Formula	System	Method	Remark	Result
non-crystalline In-Ga oxide of metal composition In:Ga = 1:5	O atom (bonded to 3 Ga at 1.88 to 1.95 Å), quenched structure 4, no defects	LAK on r²SCAN geometries	such values missed their lab check; a learned potential made the glass	C_Q(¹⁷O) 2.86 MHz
amorphous In-Ga-Zn oxide (In:Ga:Zn = 2:1:2)	O atom (bonded to 2 In and 1 Ga at 1.86 to 2.10 Å), defect-free, quenched sample 7	r²SCAN with semicore states	such values missed their lab check; a learned potential made the glass	C_Q(¹⁷O) 6.05 MHz
amorphous InGaZnO_x (In/Ga/Zn molar ratio 2/3/1)	O atom (bonded to 1 In, 1 Ga and 1 Zn; to 2 In, 1 Ga and 1 Zn without the defect; 3.61 Å from the defect) at interstitial H (charge -1; as a hydroxyl; nearest metals In at 2.6 Å, Ga at 2.8 Å, In at 2.9 Å, Ga at 3.0 Å and In at 3.1 Å)	HSE06 on r²SCAN geometries	such values missed their lab check; a learned potential made the glass; metals trap two of the electrons, and in HSE06 such forms are almost never as stable as charge +1; includes a lasting rearrangement of the glass	C_Q(¹⁷O) 4.56 MHz
non-crystalline Ga-Zn oxide of metal composition Ga:Zn = 1:2	O atom (bonded to 1 Ga and 3 Zn; 2.55 Å from the defect) at an O vacancy (charge 0; the missing O was bonded to 1 Ga and 3 Zn; nearest metals Ga at 1.4 Å, Zn at 1.6 Å, Zn at 2.2 Å, Zn at 2.3 Å and Zn at 3.2 Å)	r²SCAN	such values missed their lab check; a learned potential made the glass	C_Q(¹⁷O) 3.05 MHz; quadrupole asymmetry parameter η 0.73
non-crystalline Ga-Zn oxide of metal composition Ga:Zn = 5:1	O atom (bonded to 3 Ga; 2.77 Å from the defect) at an O vacancy (charge +2; the missing O was bonded to 3 Ga; nearest metals Ga at 2.6 Å, Ga at 2.7 Å, Ga at 2.8 Å, Ga at 3.0 Å and Ga at 3.4 Å)	LAK on r²SCAN geometries	such values missed their lab check; a learned potential made the glass	C_Q(¹⁷O) 5.71 MHz
non-crystalline InGaZnO4	O atom (neighbours Zn at 1.91 Å (which has 4 O), Ga at 1.93 Å (5 O), In at 2.06 Å (5 O); 3.18 Å from the defect) at an O vacancy with one H 2.3 Å away (charge -1; as H on metal; the missing O was bonded to 3 In and 1 Ga; the metals nearest to the vacant site are In at 1.9 Å, In at 1.9 Å, Ga at 2.1 Å, In at 2.6 Å and Ga at 3.6 Å)	LAK on r²SCAN geometries	such values missed their lab check; a learned potential made the glass; it may ionize in a larger cell; metals trap two of the electrons, and in HSE06 such forms are almost never as stable as charge +1	C_Q(¹⁷O) 5.61 MHz; quadrupole asymmetry parameter η 0.76
amorphous In2O3	O atom (bonded to 4 In; 3.89 Å from the defect) at interstitial H (charge -1; as H on metal; nearest metals In at 1.9 Å, In at 2.0 Å, In at 2.8 Å, In at 3.3 Å and In at 3.6 Å)	r²SCAN	such values missed their lab check; a learned potential made the glass; usually not the lowest form at this charge	C_Q(¹⁷O) 3.01 MHz; quadrupole asymmetry parameter η 0.60
amorphous InGaZnO_x (In/Ga/Zn molar ratio 1/3/6)	O atom (bonded to 1 In and 3 Zn; 3.47 Å from the defect) at an O vacancy (charge 0; the missing O was bonded to 1 Ga and 3 Zn; nearest metals Zn at 1.5 Å, Ga at 1.6 Å, Zn at 2.0 Å, Zn at 2.7 Å and Zn at 3.5 Å)	HSE06 on r²SCAN geometries	such values missed their lab check; a learned potential made the glass	C_Q(¹⁷O) -1.18 MHz
non-crystalline In-Ga oxide of metal composition In:Ga = 2:1	O atom (bonded to 3 In and 1 Ga; to 2 In and 1 Ga without the defect; 2.89 Å from the defect) at an O vacancy (charge 0; the missing O was bonded to 4 In; nearest metals In at 1.7 Å, In at 1.9 Å, In at 2.3 Å, In at 2.4 Å and Ga at 3.5 Å)	HSE06 on r²SCAN geometries	such values missed their lab check; a learned potential made the glass; it may ionize in a larger cell	C_Q(¹⁷O) 2.66 MHz
amorphous InGaZnO_x (In/Ga/Zn molar ratio 1/3/2)	O atom (bonded to 2 Ga and 1 Zn at 1.83 to 1.93 Å), quenched structure 6, no defects	LAK on r²SCAN geometries	such values missed their lab check; a learned potential made the glass	C_Q(¹⁷O) 4.98 MHz
non-crystalline In-Ga oxide of metal composition In:Ga = 3:1	O atom (bonded to 4 In at 2.11 to 2.19 Å), quenched structure 6, no defects	LAK on r²SCAN geometries	such values missed their lab check; a learned potential made the glass	C_Q(¹⁷O) -1.96 MHz
non-crystalline Ga2O3	O atom (bonded to 3 Ga; 3.63 Å from the defect) at interstitial H (charge -1; as a hydroxyl; nearest metals Ga at 2.4 Å, Ga at 2.6 Å, Ga at 2.8 Å, Ga at 2.8 Å and Ga at 2.9 Å)	LAK on r²SCAN geometries	such values missed their lab check; a learned potential made the glass; metals trap two of the electrons	C_Q(¹⁷O) 5.23 MHz
amorphous InGaZnO_x (In/Ga/Zn molar ratio 3/1/1)	O atom (bonded to 2 In and 1 Ga; to 3 In and 1 Ga without the defect; 3.18 Å from the defect) at interstitial H (charge +1; as a hydroxyl; nearest metals Zn at 2.3 Å, Zn at 2.5 Å, In at 2.6 Å, In at 2.8 Å and In at 2.8 Å)	HSE06 on r²SCAN geometries	such values missed their lab check; a learned potential made the glass; includes a lasting rearrangement of the glass	C_Q(¹⁷O) 4.87 MHz
amorphous InGaZnO_x (In/Ga/Zn molar ratio 5/1/3)	O atom (bonded to 1 In, 1 Ga and 2 Zn; to 1 Ga and 2 Zn without the defect; 2.74 Å from the defect) at an O vacancy holding one H (charge -1; as H on metal; the missing O was bonded to 2 In and 2 Zn; nearest metals In at 1.6 Å, In at 2.0 Å, Zn at 2.1 Å, Zn at 3.2 Å and Zn at 3.5 Å)	LAK on r²SCAN geometries	such values missed their lab check; a learned potential made the glass; metals trap two of the electrons, and in HSE06 such forms are almost never as stable as charge +1	C_Q(¹⁷O) 3.36 MHz
non-crystalline In-Ga oxide of metal composition In:Ga = 1:2	O atom (bonded to 3 Ga at 1.88 to 1.96 Å), quenched structure 3, no defects	LAK on r²SCAN geometries	such values missed their lab check; a learned potential made the glass	C_Q(¹⁷O) 5.94 MHz
amorphous InGaZnO_x (In/Ga/Zn molar ratio 4/1/1)	O atom (bonded to 4 In; 2.68 Å from the defect) at interstitial H (charge -1; as H on metal; nearest metals In at 1.9 Å, In at 2.0 Å, In at 2.7 Å, In at 2.9 Å and In at 3.5 Å)	LAK on r²SCAN geometries	such values missed their lab check; a learned potential made the glass; usually not the lowest form at this charge	C_Q(¹⁷O) -2.60 MHz
amorphous InGaZnO_x (In/Ga/Zn molar ratio 1/4/1)	O atom (bonded to 3 Ga at 1.81 to 2.08 Å), quenched structure 6, no defects	r²SCAN with semicore states	such values missed their lab check; a learned potential made the glass	C_Q(¹⁷O) 5.11 MHz
amorphous In-Ga oxide (In:Ga = 1:1)	O atom (bonded to 1 In and 2 Ga; 3.32 Å from the defect) at an O vacancy (charge 0; the missing O was bonded to 1 In and 2 Ga; nearest metals In at 1.5 Å, Ga at 1.8 Å, Ga at 2.5 Å, Ga at 3.0 Å and Ga at 3.6 Å)	HSE06 on r²SCAN geometries	such values missed their lab check; a learned potential made the glass	C_Q(¹⁷O) 5.14 MHz
non-crystalline Ga-Zn oxide of metal composition Ga:Zn = 1:1	O atom (bonded to 1 Ga and 2 Zn; 3.57 Å from the defect) at an O vacancy holding one H (charge +1; as H on metal; the missing O was bonded to 2 Ga and 1 Zn; nearest metals Ga at 1.5 Å, Ga at 2.1 Å, Zn at 2.3 Å, Ga at 3.3 Å and Ga at 3.4 Å)	r²SCAN	such values missed their lab check; a learned potential made the glass	C_Q(¹⁷O) 5.27 MHz; quadrupole asymmetry parameter η 0.09
amorphous In-Zn oxide (In:Zn = 2:1)	O atom (bonded to 3 In; 2.82 Å from the defect) at an O vacancy (charge +2; the missing O was bonded to 3 In and 1 Zn; nearest metals In at 2.3 Å, Zn at 2.4 Å, In at 2.7 Å, In at 2.8 Å and In at 3.0 Å)	LAK on r²SCAN geometries	such values missed their lab check; a learned potential made the glass; includes a lasting rearrangement of the glass	C_Q(¹⁷O) 3.90 MHz
amorphous InGaZnO_x (In/Ga/Zn molar ratio 3/2/1)	O atom (bonded to 1 In, 1 Ga and 2 Zn; to 1 Ga and 2 Zn without the defect; 3.76 Å from the defect) at an O vacancy holding one H (charge -1; as H on metal; the missing O was bonded to 1 In, 1 Ga and 2 Zn; nearest metals Ga at 1.8 Å, Zn at 1.8 Å, In at 2.4 Å, Zn at 2.4 Å and Ga at 2.6 Å)	r²SCAN	such values missed their lab check; a learned potential made the glass; it may ionize in a larger cell; metals trap two of the electrons, and in HSE06 such forms are almost never as stable as charge +1	C_Q(¹⁷O) 4.03 MHz; quadrupole asymmetry parameter η 0.68
amorphous In-Zn oxide (In:Zn = 1:3)	O atom (bonded to 1 In and 3 Zn at 1.94 to 2.11 Å), defect-free, quenched sample 6	LAK on r²SCAN geometries	such values missed their lab check; a learned potential made the glass	C_Q(¹⁷O) 2.05 MHz
non-crystalline In-Zn oxide of metal composition In:Zn = 1:1	O atom (bonded to 3 In and 1 Zn; to 4 In without the defect; 3.82 Å from the defect) at an O vacancy holding two H (charge +2; as one H on metal and a hydroxyl; the missing O was bonded to 3 In; nearest metals In at 1.9 Å, In at 2.3 Å, In at 2.7 Å, Zn at 3.3 Å and Zn at 3.4 Å)	HSE06 on r²SCAN geometries	such values missed their lab check; a learned potential made the glass; includes a lasting rearrangement of the glass	C_Q(¹⁷O) 5.64 MHz
amorphous InGaZnO_x (In/Ga/Zn molar ratio 1/1/2)	O atom (bonded to 1 Ga and 3 Zn at 1.94 to 2.13 Å), quenched structure 8, no defects	LAK on r²SCAN geometries	such values missed their lab check; a learned potential made the glass	C_Q(¹⁷O) -2.74 MHz